Computed values

Task: estimate the r2SCAN+rVV10 result for amorphous Al61Si22Y17 oxynitride with 50% N (remark: a learned potential made the glass).
Answer: density 3.461 g/cm³, Young's modulus 166 GPa, mean coordination of the cations 4.50, mean bond length 1.946 Å and formation energy -2.28 eV/atom

Task: estimate the r2SCAN+rVV10 result for amorphous zirconium titanium bismuth oxide (Ti/(Zr+Ti+Bi) = 0.45, Bi/(Zr+Ti+Bi) = 0.05) (remark: a learned potential made the glass).
Answer: density 5.151 g/cm³, Young's modulus 140 GPa, mean coordination of the cations 6.24, mean bond length 2.071 Å and formation energy -3.41 eV/atom

Q: What does r2SCAN+rVV10 give for amorphous lanthanum hafnium tantalum oxide (Hf/(La+Hf+Ta) = 0.38, Ta/(La+Hf+Ta) = 0.21) (remark: a learned potential made the glass)?
A: The density is 7.853 g/cm³, the Young's modulus is 109 GPa, the mean coordination of the cations is 6.64, the mean bond length is 2.263 Å and the formation energy is -3.64 eV/atom.

Q: What does r2SCAN meta-GGA give for amorphous Zr₅TaN₄ (remark: a learned potential made the glass)?
A: The density is 7.600 g/cm³ and the formation energy is -1.21 eV/atom.

Q: What does r2SCAN+rVV10 give for amorphous Hf58Zr36Si6 oxynitride with 50% N (remark: a learned potential made the glass)?
A: The density is 8.089 g/cm³, the Young's modulus is 163 GPa, the mean coordination of the cations is 5.83, the mean bond length is 2.134 Å and the formation energy is -2.63 eV/atom.

Task: estimate the r2SCAN+rVV10 result for amorphous zirconium tungsten hafnium tellurium oxide (W/(Zr+W+Hf+Te) = 0.29, Hf/(Zr+W+Hf+Te) = 0.12, Te/(Zr+W+Hf+Te) = 0.09) (remark: a learned potential made the glass).
Answer: density 5.786 g/cm³, Young's modulus 74.0 GPa, mean coordination of the cations 5.65, mean bond length 2.028 Å and formation energy -2.94 eV/atom

Task: estimate the r2SCAN+rVV10 result for amorphous In11Sn7Se82 (remark: a learned potential made the glass).
Answer: density 4.796 g/cm³, Young's modulus 19.5 GPa, mean coordination 2.61, mean bond length 2.531 Å and formation energy -0.155 eV/atom

Q: What does r2SCAN+rVV10 give for amorphous hafnium strontium lanthanum barium oxide (Sr/(Hf+Sr+La+Ba) = 0.22, La/(Hf+Sr+La+Ba) = 0.2, Ba/(Hf+Sr+La+Ba) = 0.1) (remark: a learned potential made the glass)?
A: The density is 7.089 g/cm³, the Young's modulus is 88.3 GPa, the mean coordination of the cations is 6.28, the mean bond length is 2.353 Å and the formation energy is -3.59 eV/atom.

Task: estimate the r2SCAN+rVV10 result for amorphous silicon boron oxide (Si₀.₈₃B₀.₁₇O₁.₉₁₅) (remark: a learned potential made the glass).
Answer: density 2.191 g/cm³, Young's modulus 54.6 GPa, mean coordination of the cations 3.82, mean bond length 1.585 Å and formation energy -2.90 eV/atom

Q: What does r2SCAN+rVV10 give for amorphous Si89Zr11 oxynitride with 40% N (remark: a learned potential made the glass)?
A: The density is 2.981 g/cm³, the Young's modulus is 138 GPa, the mean coordination of the cations is 4.17, the mean bond length is 1.748 Å and the formation energy is -2.17 eV/atom.

Task: estimate the r2SCAN+rVV10 result for amorphous Te-Ge-S-Ga (18 at.% Ge, 15 at.% S and 10 at.% Ga, balance Te) (remark: a learned potential made the glass).
Answer: density 4.988 g/cm³, Young's modulus 22.5 GPa, mean coordination 2.66, mean bond length 2.578 Å and formation energy -0.107 eV/atom

Task: estimate the r2SCAN+rVV10 result for amorphous SiAlON (28.8 at.% Si, 13 at.% Al, 20.4 at.% O and 37.8 at.% N) (remark: a learned potential made the glass).
Answer: density 2.994 g/cm³, Young's modulus 196 GPa, mean coordination of the cations 4.11, mean bond length 1.762 Å and formation energy -1.75 eV/atom

Q: What does r2SCAN+rVV10 give for amorphous Se-Ge-Te-Sb (18 at.% Ge, 9 at.% Te and 8 at.% Sb, balance Se) (remark: a learned potential made the glass)?
A: The density is 4.510 g/cm³, the Young's modulus is 14.9 GPa, the mean coordination is 2.48, the mean bond length is 2.461 Å and the formation energy is -0.129 eV/atom.

Q: What does r2SCAN+rVV10 give for amorphous Se-Sb-Si (28 at.% Sb and 14 at.% Si, balance Se) (remark: a learned potential made the glass)?
A: The density is 4.512 g/cm³, the Young's modulus is 17.9 GPa, the mean coordination is 2.59, the mean bond length is 2.513 Å and the formation energy is -0.257 eV/atom.

Q: What does r2SCAN+rVV10 give for amorphous Sn51Zn24Hf14In11 oxide (remark: a learned potential made the glass)?
A: The density is 6.870 g/cm³, the Young's modulus is 123 GPa, the mean coordination of the cations is 5.54, the mean bond length is 2.071 Å and the formation energy is -2.02 eV/atom.

Q: What does r2SCAN+rVV10 give for amorphous SiAlYON (19.8 at.% Si, 13.1 at.% Al, 6.7 at.% Y, 42.2 at.% O and 18.1 at.% N) (remark: a learned potential made the glass)?
A: The density is 3.337 g/cm³, the Young's modulus is 139 GPa, the mean coordination of the cations is 4.55, the mean bond length is 1.896 Å and the formation energy is -2.60 eV/atom.